Calculated properties

At the r2SCAN meta-GGA level, tetragonal PdLa4Ge2 (I-42d) shows a 5d orbital population per La atom (occupied states) of 2.0, a normalized first moment of the occupied La 5d projected density of states about EF of -1.82 eV, a 4f orbital population per La atom (occupied states) of 0.2, a normalized first moment of the occupied La 4f projected density of states about EF of -1.51 eV, a 4d orbital population per Pd atom (occupied states) of 9.2 and a normalized first moment of the occupied Pd 4d projected density of states about EF of -3.41 eV.
At the r2SCAN+rVV10 level, rhombohedral ZnCd3Br8 (R-3m) shows a 4d orbital population per Cd atom (occupied states) of 10, an occupied Cd 4d band center relative to the valence band maximum of -7.03 eV, a 3d orbital population per Zn atom (occupied states) of 10, an occupied Zn 3d band center relative to the valence band maximum of -5.45 eV, a 4p orbital population per Br atom (occupied states) of 5.6 and an occupied Br 4p band center relative to the valence band maximum of -1.48 eV.
According to r2SCAN meta-GGA, Pd8ZnAl2 (Immm) has a 4d orbital population per Pd atom (occupied states) of 9.4, a normalized first moment of the occupied Pd 4d projected density of states about EF of -2.71 eV, a 3d orbital population per Zn atom (occupied states) of 10, a normalized first moment of the occupied Zn 3d projected density of states about EF of -7.01 eV, a 3p orbital population per Al atom (occupied states) of 2.0 and a normalized first moment of the occupied Al 3p projected density of states about EF of -3.65 eV.
According to r2SCAN meta-GGA, orthorhombic CrGdB4 (Pbam) has a 2p orbital population per B atom (occupied states) of 2.5 and a normalized first moment of the occupied B 2p projected density of states about EF of -4.27 eV.
According to r2SCAN meta-GGA, monoclinic PdFe2Zr8 (C2/m) has a 4d orbital population per Zr atom (occupied states) of 3.1, a normalized first moment of the occupied Zr 4d projected density of states about EF of -1.78 eV, a 3d orbital population per Fe atom (occupied states) of 6.9, a normalized first moment of the occupied Fe 3d projected density of states about EF of -1.86 eV, a 4d orbital population per Pd atom (occupied states) of 9.2 and a normalized first moment of the occupied Pd 4d projected density of states about EF of -3.98 eV.
According to r2SCAN meta-GGA, rhombohedral ThLaN2 (R-3m) has a 5d orbital population per La atom (occupied states) of 1.6, a normalized first moment of the occupied La 5d projected density of states about EF of -2.43 eV, a 4f orbital population per La atom (occupied states) of 0.2, a normalized first moment of the occupied La 4f projected density of states about EF of -2.45 eV, a 6d orbital population per Th atom (occupied states) of 1.8 and a normalized first moment of the occupied Th 6d projected density of states about EF of -3.16 eV.
According to r2SCAN meta-GGA, Ca2Ag3InGa4 (P-4m2) has a 4s orbital population per Ga atom (occupied states) of 1.3, a normalized first moment of the occupied Ga 4s projected density of states about EF of -6.22 eV, a 4p orbital population per Ga atom (occupied states) of 2.6 and a normalized first moment of the occupied Ga 4p projected density of states about EF of -2.61 eV.
At the r2SCAN meta-GGA level, monoclinic NbNa3F7 (Cm) shows a 4d orbital population per Nb atom (occupied states) of 2.5, an occupied Nb 4d band center relative to the valence band maximum of -5.67 eV, a 2p orbital population per F atom (occupied states) of 5.6 and an occupied F 2p band center relative to the valence band maximum of -6.40 eV.
At the r2SCAN meta-GGA level, BaIr2In3 (Cmcm) shows a 5p orbital population per Ba atom (occupied states) of 5.9, a normalized first moment of the occupied Ba 5p projected density of states about EF of -14.02 eV, a 5d orbital population per Ir atom (occupied states) of 8.2, a normalized first moment of the occupied Ir 5d projected density of states about EF of -2.33 eV, a 5s orbital population per In atom (occupied states) of 1.2 and a normalized first moment of the occupied In 5s projected density of states about EF of -6.15 eV.
At the r2SCAN meta-GGA level, Sc4CNS2 (P2/m) shows a 3d orbital population per Sc atom (occupied states) of 1.6, a normalized first moment of the occupied Sc 3d projected density of states about EF of -3.51 eV, a 2p orbital population per C atom (occupied states) of 3.5, a normalized first moment of the occupied C 2p projected density of states about EF of -2.55 eV, a 2p orbital population per N atom (occupied states) of 4.3 and a normalized first moment of the occupied N 2p projected density of states about EF of -4.00 eV.
According to r2SCAN+rVV10, trigonal In2PtPd3Te6 (P-3m1) has a 5p orbital population per In atom (occupied states) of 1.5, a 5s orbital population per Te atom (occupied states) of 1.8, a normalized first moment of the occupied Te 5s projected density of states about EF of -11.88 eV, a 5p orbital population per Te atom (occupied states) of 4.1 and a normalized first moment of the occupied Te 5p projected density of states about EF of -3.64 eV.
According to r2SCAN+U, Sr2Cu(BO3)2 (C2/m) has a 3d orbital population per Cu atom (occupied states) of 9.2, an occupied Cu 3d band center relative to the valence band maximum of -3.45 eV, a 2p orbital population per B atom (occupied states) of 1.0, an occupied B 2p band center relative to the valence band maximum of -4.37 eV, a 2p orbital population per O atom (occupied states) of 5.1 and an occupied O 2p band center relative to the valence band maximum of -2.71 eV.
According to r2SCAN+rVV10, monoclinic PbKRb2Br6 (P2_1/c) has a 6p orbital population per Pb atom (occupied states) of 1.6, a 4p orbital population per Br atom (occupied states) of 5.5 and an occupied Br 4p band center relative to the valence band maximum of -1.52 eV.
According to r2SCAN meta-GGA, orthorhombic RuNiLa (Imma) has a 4d orbital population per Ru atom (occupied states) of 7.3 and a normalized first moment of the occupied Ru 4d projected density of states about EF of -2.30 eV.
At the r2SCAN meta-GGA level, CaCuSb2 (P4/nmm) shows a 3d orbital population per Cu atom (occupied states) of 9.8, a normalized first moment of the occupied Cu 3d projected density of states about EF of -3.18 eV, a 5s orbital population per Sb atom (occupied states) of 1.8, a normalized first moment of the occupied Sb 5s projected density of states about EF of -9.25 eV, a 5p orbital population per Sb atom (occupied states) of 4.0 and a normalized first moment of the occupied Sb 5p projected density of states about EF of -2.66 eV.
At the r2SCAN meta-GGA level, orthorhombic copper selenate (Pnma) shows a 3d orbital population per Cu atom (occupied states) of 9.2, an occupied Cu 3d band center relative to the valence band maximum of -2.06 eV, a 4p orbital population per Se atom (occupied states) of 1.4, an occupied Se 4p band center relative to the valence band maximum of -6.54 eV, a 2p orbital population per O atom (occupied states) of 4.9 and an occupied O 2p band center relative to the valence band maximum of -3.57 eV.
According to r2SCAN meta-GGA, monoclinic RhLaCa3 (C2/m) has a 5d orbital population per La atom (occupied states) of 2.5, a normalized first moment of the occupied La 5d projected density of states about EF of -1.66 eV, a 4f orbital population per La atom (occupied states) of 0.2, a normalized first moment of the occupied La 4f projected density of states about EF of -2.51 eV, a 4d orbital population per Rh atom (occupied states) of 8.6 and a normalized first moment of the occupied Rh 4d projected density of states about EF of -2.69 eV.
According to r2SCAN meta-GGA, hexagonal Zr3GeC2 (P6_3/mmc) has a 4d orbital population per Zr atom (occupied states) of 2.9, a 4s orbital population per Ge atom (occupied states) of 1.5, a normalized first moment of the occupied Ge 4s projected density of states about EF of -8.67 eV, a 4p orbital population per Ge atom (occupied states) of 2.8, a normalized first moment of the occupied Ge 4p projected density of states about EF of -2.71 eV and a 2p orbital population per C atom (occupied states) of 3.3.
At the r2SCAN+U+rVV10 level, CsKCuBr4 (P21/m) shows a 4p orbital population per Br atom (occupied states) of 5.6 and an occupied Br 4p band center relative to the valence band maximum of -1.51 eV.
At the r2SCAN+rVV10 level, monoclinic SbP3Se9 (Cc) shows a 5s orbital population per Sb atom (occupied states) of 1.9, an occupied Sb 5s band center relative to the valence band maximum of -8.42 eV, a 5p orbital population per Sb atom (occupied states) of 2.6, a 3p orbital population per P atom (occupied states) of 3.0, a 4p orbital population per Se atom (occupied states) of 4.3 and an occupied Se 4p band center relative to the valence band maximum of -2.63 eV.
At the r2SCAN meta-GGA level, orthorhombic AuPt3Sr4 (Pmm2) shows a 5d orbital population per Pt atom (occupied states) of 9.5, a normalized first moment of the occupied Pt 5d projected density of states about EF of -2.46 eV, a 5d orbital population per Au atom (occupied states) of 9.8 and a normalized first moment of the occupied Au 5d projected density of states about EF of -4.87 eV.
At the r2SCAN meta-GGA level, rhombohedral CdSn4P6O24 (R-3) shows a 3p orbital population per P atom (occupied states) of 1.0, an occupied P 3p band center relative to the valence band maximum of -4.92 eV, a 2p orbital population per O atom (occupied states) of 5.1 and an occupied O 2p band center relative to the valence band maximum of -2.63 eV.
According to r2SCAN meta-GGA, tetragonal GaRhNi2 (P4/mmm) has a 3d orbital population per Ni atom (occupied states) of 8.8, a normalized first moment of the occupied Ni 3d projected density of states about EF of -1.79 eV, a 4d orbital population per Rh atom (occupied states) of 8.4, a normalized first moment of the occupied Rh 4d projected density of states about EF of -2.81 eV, a 4s orbital population per Ga atom (occupied states) of 1.2 and a normalized first moment of the occupied Ga 4s projected density of states about EF of -7.59 eV.
At the r2SCAN meta-GGA level, tetragonal ThCeN2Te (I4mm) shows a 5f orbital population per Th atom (occupied states) of 0.6, an occupied Th 5f band center relative to the valence band maximum of -1.74 eV, a 2p orbital population per N atom (occupied states) of 3.7, an occupied N 2p band center relative to the valence band maximum of -2.25 eV, a 5s orbital population per Te atom (occupied states) of 1.7 and an occupied Te 5s band center relative to the valence band maximum of -10.23 eV.